Calculations on W₃NbTa₂C₅ in P1, triclinic with DFT-PBEsol yield a volume of 11.4 Å³/atom.

With DFT-PBEsol, we obtain for a (010) slab of GaAgCa₂ in Amm2, orthorhombic (t_film = 6.1 Å) a mean distance to the nearest neighbour of 2.866 Å, a distance between the film's outermost nuclei of 3.981 Å and a shortest distance between two atoms of 2.624 Å.

With DFT-PBE, we obtain for In3GaO6 in R3 (remark: doubtful) a hole mass (harmonic mean over directions) of 1.680 m_e.

Calculations on a (010) slab of ordered Mg₀.₆Zn₀.₄O in Immm, orthorhombic (t_film = 8.6 Å) with rigid-ion Morse (force field) yield a surface energy of 1.07 J/m2.

Calculations on a two-dimensional crystal of ordered Hf₀.₇₅Ti₀.₂₅Se₂ in C2/m, monoclinic (2-layer-thick film) with PBE+D3(BJ) (remark: doubtful: the cells may differ in a second way, such as a distortion that only some of them made, so their differences needn't come from the stated change) yield an electron affinity of 5.23 eV.

With EAM (force field), we obtain for PdAgCo₅ in P2₁/m, monoclinic a shear modulus (Hill average) of 55.88 GPa, a Young's modulus (Hill average) of 150.9 GPa, a highest zone-centre vibration of the computed cell of 290.9 cm⁻¹, an energy of mixing from Co5Pd2 and Co5Ag2 in the R-3m structure of 12.26 meV/atom, a Poisson's ratio (Hill average) of 0.351 and a longitudinal speed of sound in a polycrystal of 5.059 km/s.

With DFT-r2SCAN, we obtain for a (112̄0) slab of In₂NAs in R3m, rhombohedral (t_film = 3.9 Å) (remark: doubtful: it includes the strain energy of another functional's geometry) a surface energy of 0.37 J/m2.

Calculations on a (0001) film of Si3N4 (about 7 Å thick, with P for the outermost N) with HSE06@PBE yield a computed band gap of 2.81 eV.

With DFT-PBEsol, we obtain for the (010) surface of SnSi3 in Fmm2 (4.8 Å film, hydrogen-capped) an ionization potential of 4.96 eV.

With PBE+D3(BJ), we obtain for a two-dimensional crystal of HfSTe in P3m1, trigonal (2-layer-thick film) (remark: doubtful) a work function of 4.83 eV.

With DFT-PBE, we obtain for SnSb in I-4m2 a density of states within about 0.2 eV of the Fermi level of 0.513 states/eV per atom.

Calculations on Ag₃Pt in Pm3̄m, cubic with MACE-MPA-0 (machine-learned potential) yield a formation energy of 0.00 eV/atom.

With DFT-HSE06, we obtain for a (101̄0) slab of B4 magnesium oxide (t_film = 8.6 Å) an electron affinity of 2.23 eV. Measurements on MgO (Fm-3m) find an electron affinity of 1 eV.

Calculations on Si₆Ge₂CSn₃ in Cm, monoclinic with DFT-r2SCAN yield a mean distance from Ge to its 4 nearest neighbours of 2.418 Å and a mean distance from C to its 4 nearest neighbours of 2.214 Å.

Calculations on Na2TaNbO6 in C2 with SevenNet-l3i5 (machine-learned potential) yield a shear modulus (Hill average) of 24.69 GPa, a Young's modulus (Hill average) of 66.02 GPa, a highest zone-centre vibration of the computed cell of 717.8 cm⁻¹, a Poisson's ratio (Hill average) of 0.337, a longitudinal speed of sound in a polycrystal of 4.526 km/s and a transverse speed of sound in a polycrystal of 2.244 km/s.

Calculations on carbon-site boron in MAX-phase GaMo₂C (-0.75% biaxial strain in the (0001) plane (indexed on the ordered cell), 12.5% B doping) with DFT-PBEsol yield a density of states within about 0.4 eV of the Fermi level of 0.564 states/eV per atom.

With PBE+D3(BJ), we obtain for FeOCl-type zirconium nitride bromide a hole mass (harmonic mean over directions) of 0.704 m_e.

With B3LYP, we obtain for matlockite-type BaFCl in P4/nmm a computed widest gap near the Fermi level of 7.261 eV and a computed gap between filled and empty levels of 7.261 eV.

Calculations on a two-dimensional crystal of SnTiS₄ in C2/m, monoclinic (1 ML) with PBE+D3(BJ) yield an ionization potential of 6.33 eV.

Calculations on β-tin nitride with HSE06@PBE yield a computed band gap of 1.31 eV. As measured, Sn3N4 (γ, spinel, Fd-3m) has a band gap of 1.6 eV (direct, approximate).

Calculations on a neutral Y vacancy in YIr2Si2 in I4/mmm (25-atom cell, from the pure elements) with DFT-r2SCAN yield a formation energy of 4.43 eV.

With AM05, we obtain for a neutral vacancy on the nitrogen sublattice (site 2 of 2) in phenacite-type germanium nitride (supercell size: 28 atoms, chemical potential limit: Ge-rich) (remark: doubtful: it includes the strain energy of another functional's geometry) a formation energy of 2.24 eV.

Calculations on a (001) slab of MnP-type nickel germanide (t_film = 8.6 Å) with RPBE yield a work function of 4.18 eV.

With DFT-PBE, we obtain for TiGeSi in P2/c, monoclinic a formation energy of -0.47 eV/atom.